{"compound": "trigonal SnGeSe4", "space_group": "P-3m1", "system": "1/1 superlattice", "method": "r2SCAN+rVV10", "remark": "doubtful: it includes the strain energy of another functional's geometry", "E_form [eV per atom]": -0.28}
{"compound": "Co3Ir", "space_group": "P63/mmc", "method": "PET-OMat-S (machine-learned potential)", "E_form [eV per atom]": 0.02}
{"compound": "orthorhombic Cu2ClBr", "space_group": "Pmc2_1", "method": "LDA", "volume per atom [Å³ per atom]": 19.6}
{"compound": "Hf2N2IBr", "system": "nanosheet, 2L, θ = 180°, I atop N", "method": "r2SCAN+rVV10", "remark": "doubtful", "ionization potential [eV]": 5.63}
{"compound": "CdHgSe2", "space_group": "P3m1", "system": "2 + 2 superlattice", "method": "PBEsol", "crystal density [g/cm3]": 6.846, "⟨dNN⟩ [angstrom]": 2.644, "lattice parameter a [angstrom]": 4.323, "c-axis lattice parameter [angstrom]": 14.12, "mean Cd–neighbor distance (4 nearest neighbors) [angstrom]": 2.637, "mean Hg–neighbor distance (4 nearest neighbors) [angstrom]": 2.657}
{"compound": "zinc-blende gallium(III) antimonide", "method": "PBEsol", "volume per atom [Å³ per atom]": 29.1}
{"compound": "HfZrS2SeTe", "space_group": "Cm", "system": "1 + 1 superlattice", "method": "r2SCAN+D3(BJ)", "calculated band-gap energy [eV]": 0.00}
{"compound": "Ga3AlN2Sb2", "space_group": "Cm", "method": "LDA", "E_form [eV per atom]": -0.25}
{"compound": "CoNiSSe", "space_group": "P3m1", "system": "1 + 1 superlattice", "method": "PBE", "E_form [eV per atom]": -0.22}
{"compound": "BiSbSe2Te", "system": "nanosheet, bilayer, 0° twist, Se atop Se", "method": "LDA", "remark": "doubtful: it includes the strain energy of another functional's geometry", "bilayer binding energy [J/m2]": 0.122}
{"compound": "MoSe2", "system": "sheet, two layers, turned 180°, Se over a hollow", "method": "LDA", "EA [eV]": 4.15}
{"compound": "trigonal ZrTiSe4 (zirconium titanium selenide)", "space_group": "P-3m1", "method": "LDA", "E_form [eV per atom]": -1.26}
{"compound": "WSSe", "system": "nanosheet", "method": "LAK", "remark": "doubtful", "ionization potential [eV]": 5.16}
{"compound": "orthorhombic BaSrCl4 (barium strontium chloride)", "space_group": "Pmmn", "system": "2/2 superlattice", "method": "PBE", "electron band mass [m0]": 0.40}
{"compound": "trigonal Cu-Rh compound CuRh", "space_group": "P-3m1", "system": "3/3 superlattice", "method": "PBEsol", "crystal density [g/cm3]": 10.95, "⟨dNN⟩ [angstrom]": 2.560, "lattice parameter a [angstrom]": 2.638, "c-axis lattice parameter [angstrom]": 12.56, "mean Rh–neighbor distance (12 nearest neighbors) [angstrom]": 2.640, "mean Cu–neighbor distance (12 nearest neighbors) [angstrom]": 2.588}
{"compound": "orthorhombic Pt2GeSi", "space_group": "Pmn2_1", "method": "MACE-MPA-0 (machine-learned potential)", "volume per atom [Å³ per atom]": 16.0}
{"compound": "trigonal In3GaTe2S2", "space_group": "P3m1", "method": "SCAN", "orientationally averaged effective hole mass (harmonic average) [m0]": 0.343}
{"compound": "tetragonal HgZnSiS4", "space_group": "I-4", "method": "PBEsol", "orientationally averaged effective hole mass (harmonic average) [m0]": 0.712}
{"compound": "orthorhombic HfZrSn2O8 (hafnium zirconium tin oxide)", "space_group": "C222", "method": "SevenNet-l3i5+D3(BJ) (machine-learned potential)", "volume per atom [Å³ per atom]": 14.2}
{"compound": "orthorhombic TiVSi2 (titanium vanadium silicide)", "space_group": "Immm", "method": "PBE", "remark": "doubtful: it includes the strain energy of another functional's geometry", "E_form [eV per atom]": -0.41}
{"compound": "CuAu-ordered GaInP2", "space_group": "P-4m2", "observed": "GaInP2 (phase not stated): band gap = 1.83 eV (p-type layer in tandem cell)", "method": "LDA", "calculated band-gap energy [eV]": 0.54}
{"compound": "Ti2Pt2SiGe", "space_group": "P-4m2", "system": "2 + 2 superlattice", "method": "LDA", "orientationally averaged effective hole mass (harmonic average) [m0]": 0.694}
{"compound": "ScSbTe3", "system": "nanosheet, 180°-twisted bilayer with Te directly above non-interfacial Te", "method": "LDA", "remark": "doubtful", "EA [eV]": 3.53}
{"compound": "trigonal TaWCN", "space_group": "P3m1", "system": "1/1 superlattice", "method": "PET-OMat-S (machine-learned potential)", "elastic stiffness coefficient c44 [GPa]": 68.61, "highest zone-center phonon frequency of the computed cell [1/cm]": 681.8}